DFT results

r2SCAN with a full core hole run on amorphous indium gallium zinc oxide with an atomic ratio of In:Ga:Zn = 1:3:2, O atom (neighbours Ga at 1.85 Å (which has 4 O), Ga at 1.94 Å (4 O), Ga at 1.98 Å (4 O); 2.43 Å from the defect) at an O vacancy (charge +2; the missing O was bonded to 2 In and 1 Ga; nearest metals Ga at 2.0 Å, Ga at 2.4 Å, In at 2.4 Å, In at 3.0 Å and Ga at 3.0 Å), broadened by 1 eV, energy scale aligned to the experimental peak of ZnO (remark: not checked against measurements; a learned potential made the glass; includes a lasting rearrangement of the glass) finished: O K-edge σ_abs at peak 1 of 4 = 1.26 Mb, σ_abs at O K-edge peak 2 of 4 = 1.19 Mb, peak absorption cross section σ_peak at the oxygen K edge (3rd peak out of 4) = 0.32 Mb, oxygen K-edge X-ray absorption cross section at peak 4 of 4 = 0.34 Mb
r²SCAN run on RuAl (ruthenium aluminide) (space group Pm-3m, #221), suspended (100)-oriented film, 0.75 nm in thickness,, 5 atomic layers, Al-terminated on both sides, ordered F adlayer of 5.6 atoms/nm² on the top surface, T = 300 K, transport along [010], projected onto atomic spheres finished: proportion of the total ballistic conductance G_bal in the fluorine adlayer = 1.2 %, relative contribution of atomic layer 1 from the top (aluminum) to the ballistic conductance = 2.6 %, relative contribution of atomic layer 2 from the top (ruthenium) to the ballistic conductance = 62.1 %, relative contribution of atomic layer 3 from the top (aluminum) to the ballistic conductance = 1.6 %, relative contribution of atomic layer 4 from the top (ruthenium) to the ballistic conductance = 30.9 %, relative contribution of atomic layer 5 from the top (aluminum) to the ballistic conductance = 1.7 %
CCSD(T)//ωB97X-D3(BJ) run on gas-phase dissociative electron attachment e⁻ + MoO2MeCl → MoO2Cl + CH3⁻ (remark: not checked against measurements; some of this molecule's thresholds have a large triples correction) finished: thermochemical reaction threshold ΔE(0 K) = 2.92 eV
B2GP-PLYP-D3(BJ)//ωB97X-D3(BJ) run on reaction GeCl3(OH)(g) + e⁻ → GeCl3⁺(g) + OH⁻(g) + e⁻ (remark: not checked against measurements) finished: thermochemical reaction threshold ΔE(0 K) = 10.87 eV
r2SCAN+rVV10 run on Cl/Mo(110) with 10.7 Cl atoms nm⁻² adsorbed on the originally clean surface, reaction 1/2 Cl2(g) → Cl(surface), 0.84 nm² supercell (remark: this method missed its lab check) finished: ΔE_r averaged over coverage from 0 to this value = -2.72 eV, average ΔE of reaction over the coverage range from 7.2 per nm² to the present coverage = -1.89 eV
RPBE on r2SCAN+rVV10 geometries run on single Pt atom on suspended single-layer 1H-WSe2 with one V_Se in the top face (remark: the same calculation in r2SCAN+rVV10 missed its lab check) finished: E_b at the lowest-energy site, relative to the free atom (positive = bound) = 4.77 eV, saddle-point energy for permeation relative to the free atom = 0.47 eV, energy at the most stable site relative to an adatom on the pristine sheet = -3.03 eV, transition-state energy for passing through the sheet, relative to an adatom on the pristine sheet = 2.20 eV
HISS run on near-interface oxygen vacancy in a-HfO2/a-Al2O3, 5.2 Å from interface 2 in a-HfO2, coordinated by 4 Hf (remark: one site in one model; a metastable level in HSE06; a lower structure may be missing; the same calculation in HSE06 missed its lab check) finished: (+2/+1) charge transition level above the VBM of amorphous HfO2 = 4.56 eV
r2SCAN+rVV10 run on bare (111) face of copper, reaction AlMe3 → AlMe2* + Me* (AlMe3 = trimethylaluminium), surface cell area 0.88 nm² (remark: not checked against measurements) finished: E(adsorbed products) − E(separated reactants) = -1.12 eV
RPBE//r2SCAN+rVV10 run on clean Si(001)-(2×1) surface, ε_xx = ε_yy = +3.0%, reaction 2 As (top layer) → As2(g) + a dimer vacancy (desorption of a group V dimer) at the two atoms of one dimer (bare As and bare As), 2.51 nm² supercell (remark: not checked against measurements; no saddle was found) finished: E_a (relative to the path's starting point) = 3.99 eV, maximum uphill energy along the full pathway through desorption, from any state to any later one = 4.18 eV
r2SCAN-D4//ωB97X-D3(BJ) run on gas-phase Sn(GeH3)Cl3 fragmenting into Sn(GeH3)Cl2 and atomic chlorine (remark: not checked against measurements) finished: bond dissociation energy (BDE) at 0 K = 3.61 eV
scalar-relativistic r2SCAN run on an isolated pair of neutral Y and Mo atoms, lowest electronic state found, spin-unrestricted finished: net unpaired electron count at an internuclear distance of 1.4 Å = 1, net unpaired electron count at an internuclear distance of 1.5 Å = 1, net unpaired electron count at an internuclear distance of 1.6 Å = 1, net unpaired electron count at an internuclear distance of 1.8 Å = 3, net unpaired electron count at an internuclear distance of 2 Å = 3
r2SCAN+rVV10 run on a free-standing (100) film of 8 cation layers cut from tetragonal (P42/nmc) HfO2, indexed on a 3.6 × 3.6 × 5.2 Å cell, with 3 × (O replaced by 2 F) on each face per 37 Å² cell (remark: not checked against measurements; it may have no barrier to the lower form; only metastable) finished: cation interlayer relaxation Δd_7,8 vs. bulk (counted from the higher-E_vac surface) = -4.7 %
rev-vdW-DF2 run on 5-atom Cu cluster on α-cristobalite SiO2(101) at 4.9 Cl nm⁻², lowest-energy isomer identified, without surface reaction (remark: the same calculation in r2SCAN+rVV10 missed its lab check) finished: E_b/n relative to isolated adatoms (positive = attractive) = 1.65 eV, energy per metal atom referenced to the bulk phase of the metal = 1.76 eV, binding energy per atom relative to free atoms (positive = bound) = 1.84 eV, E_frag (3 + 2 atoms, fragments adsorbed) = 1.83 eV
r²SCAN run on amorphous Ga2O3, O atom (bonded to 3 Ga; 3.29 Å from the defect) at an O vacancy (charge +2; the missing O was bonded to 3 Ga; nearest metals Ga at 2.3 Å, Ga at 2.4 Å, Ga at 2.7 Å, Ga at 3.0 Å and Ga at 3.3 Å) (remark: not checked against measurements; a learned potential made the glass; without the cell's charged background, about 0.2 eV higher per unit of positive charge; with the core hole its sign may differ) finished: O 1s binding energy shift without final-state effects, relative to the O average in the defect-free film = 0.30 eV, initial-state O 1s core-level binding energy shift relative to the same atom in the defect-free structure = 0.16 eV
ωB97M-V//ωB97X-D3(BJ) run on gas-phase dissociative ionization e⁻ + AlMe3(C2H4) → AlMe3⁺ + C2H4 + 2 e⁻ (remark: not checked against measurements) finished: thermochemical reaction threshold ΔE(0 K) = 9.20 eV
r2SCAN+rVV10 run on La-doped t-ZrO2 (P42/nmc, 12.5% cation substitution, 3.12% of O sites vacant for charge compensation, dopants filling successive cation planes normal to the polar-phase c axis), relaxed lattice, Zr28La4O62 simulation cell (remark: not checked against measurements; the tetragonal cell is distorted, and is tetragonal only on average) finished: bulk modulus (Voigt–Reuss–Hill average) = 187 GPa, VRH shear modulus = 69 GPa
ωB97M(2)//PBE0-D3(BJ) run on gas-phase reaction Ti(C5Me5)(OtBu)3 → Ti(C5Me5)(OtBu)2 + OtBu (remark: not checked against measurements) finished: bond dissociation enthalpy (BDE) at 298 K = 373.9 kJ mol⁻¹
r²SCAN run on BN (space group F-43m), Y on B's site finished: Y–N nearest-neighbour bond length for charge +1 = 1.95 angstrom, Y off-site displacement, q = +1 = 0.14 angstrom
transition-state theory on optB88-vdW//r2SCAN+rVV10 run on bare (0001) face of ruthenium, reaction [C5H6O2]H* + HfCp(NMe2)3 → [C5H6O2]Hf(C5H5)(NMe2)2* + HNMe2 (HfCp(NMe2)3 = (cyclopentadienyl)tris(dimethylamido)hafnium) at a full inhibitor layer of acetylacetone (enol) (bound by Hacac → C5H7O2* + ½ H2; 2.5 per nm²), less one molecule per cell,, surface cell area 1.57 nm², p = 10 Pa (remark: not checked against measurements; with estimated vibrations) finished: Arrhenius activation energy referenced to the adsorbed state at 250 °C = 0.07 eV, log10 of the rate constant from the adsorbed state in s⁻¹ at 250 °C = 7.7, log10 of the back-reaction rate constant in s⁻¹ at 250 °C = 7.6, log10 k in s⁻¹ for the product desorption step at 250 °C = 12.7, base-10 logarithm of the reactive sticking coefficient, 250 °C = -0.6
r²SCAN run on threefold-coordinated Si atom bonded to two Ge and one O close to the interface between a HfO2/SiO2 bilayer and Si0.75Ge0.25(001) epitaxially strained to Si, 0.4 Å into the Si0.75Ge0.25 from interface 4, the lower (001) face of Si0.75Ge0.25 against SiO2, total charge +1, reaction: Si-H + H on an anion → bare Si + H2 (remark: one path at one site in one model; the reactants have a lower arrangement; the same calculation in HSE06 missed its lab check) finished: forward energy barrier = 0.74 eV, reaction energy ΔE_r (E_FS − E_IS) = 0.13 eV
scalar-relativistic MP2 run on Be + Ni system (two neutral atoms in free space), lowest state found, referenced to the free atoms (remark: not checked against measurements) finished: interatomic potential at 0.35 Å = 635.2 eV, interatomic potential at 0.4 Å = 451.2 eV, interatomic potential at 0.45 Å = 330.5 eV, interatomic potential at 0.5 Å = 245.8 eV, interatomic potential at 0.6 Å = 136.7 eV, interatomic potential at 0.7 Å = 75.38 eV
r²SCAN run on amorphous indium gallium zinc oxide with an atomic ratio of In:Ga:Zn = 5:1:6, O atom (bonded to 1 In and 3 Zn; 2.67 Å from the defect) at an O vacancy holding two H (charge +2; as one H on metal and a hydroxyl; the missing O was bonded to 1 In and 3 Zn; nearest metals Zn at 1.8 Å, In at 2.0 Å, Zn at 2.4 Å, Zn at 2.4 Å and In at 3.6 Å) (remark: such values missed their lab check; a learned potential made the glass; includes a lasting rearrangement of the glass; the sign means little, as η is near 1) finished: oxygen-17 quadrupolar coupling C_Q = -3.46 MHz, EFG tensor asymmetry = 0.92
ωB97X-D3(BJ) run on gaseous AlH2(SMe)⁺, doublet, cation of: dihydrido(methanethiolato)aluminium finished: zero-point energy = 1.402 eV, lowest harmonic vibrational wavenumber = 31 1/cm, highest harmonic vibrational frequency = 3193 1/cm
r2SCAN ΔSCF on r2SCAN+rVV10 geometries run on bare C54-phase TiSi2(001), surface Ti atom (bonded to H and 8 Si; level with the adsorbate-free surface's top heavy atom) beside intact adsorbed SiHMe3, areal coverage of 0.64 per square nanometer (remark: its lab check passed, but had no case like this; the thin slab distorts; the surface is metastable, as it has a lower form; its calibration, in a metal, may not carry over; at best metastable, as a reacted form is lower) finished: binding energy E_b of the titanium 2p3/2 level with respect to the Fermi energy after calibration to one experimental line = 453.78 eV